Simulation summary

Crystal	Space group	Case	measured	Functional	Result
Ga2Al3As3Sb2	Imm2	(100) surface, 8.3 Å film	-	DFT-HSE06	theoretical electronic band gap 1.27 eV
antifluorite Mg2Ge	Fm-3m	-	-	PET-MAD-S 1.6+D3(BJ) (machine-learned potential)	cell volume per atom 21.1 Å³/atom
rhombohedral molybdenum nickel silicide MoNi2Si3	R3m	Nb substitutional on Mo, substituted fraction x = 1/4	-	DFT-r2SCAN	electronic DOS in a window of about ±0.4 eV centered on the Fermi energy 0.410 states/eV per atom
Mo4W2Si3	C2	-	-	DFT-r2SCAN	589 nm reflectivity 52.79 %; n(589 nm) 4.738; extinction coefficient k at 589 nm 2.688; n(193 nm) 1.401; extinction coefficient k at 193 nm 2.614
tetragonal titanium molybdenum nitride Ti5MoN6	I4/mmm	-	-	TM	electronic DOS in a window of about ±0.4 eV centered on the Fermi energy 0.760 states/eV per atom
SnS	I4/m	(110) surface, 11.8 Å film	SnS (Pnma): ionisation energy = 4.71 eV (single crystal, 300 K, XPS)	DFT (LDA)	ionisation energy 5.49 eV
monoclinic tantalum molybdenum nitride Ta3MoN4	P2/m	C substitutional on N (next to 1 Mo and 5 Ta), substituted fraction x = 1/16	-	DFT-PBEsol	substitutional energy 1.35 eV
tetragonal Sc2PdAg intermetallic	P4/mmm	-	-	DFT (LDA)	theoretical electronic band gap 0.00 eV